First-principles data

Compound, Symmetry, System, Functional, Remark, Substitutional energy [eV]
Ba4Ta2O9, P63/m, "Ir substituting for Ta, 1 in 4", r2SCAN, -, 8.88
hexagonal Hf10In3Sb3, P-62m, "Zn(In) defect, substituted fraction x = 1/6", SCAN+rVV10, doubtful: it includes the strain energy of another functional's geometry, 0.11
orthorhombic MgCuSnS4, Imma, "Sb(Mg) defect, substituted fraction x = 1/4", MACE-MPA-0 (machine-learned potential), -, 0.93
YCo2Ga2, I4/mmm, "Lu substituting for Y, 1 in 5", PBEsol, -, 0.23
Al3AsSb2, Pm, "Mg substituting for Al (site 4 of 6), 1 in 12", r2SCAN, -, 0.33
orthorhombic Ti2TaNbC4, Pmmm, "N(C) defect (next to 2 Ta and 4 Ti), substituted fraction x = 1/16", r2SCAN, -, -1.54
Ni3Sn, P63/mmc, "Li substituting for Ni, 1 in 18", LDA, doubtful: it includes the strain energy of another functional's geometry, -0.17
triclinic Sn2Si5, P1, "Ge(Si) defect (site 7 of 10), substituted fraction x = 1/20", SCAN, doubtful: it includes the strain energy of another functional's geometry, 0.00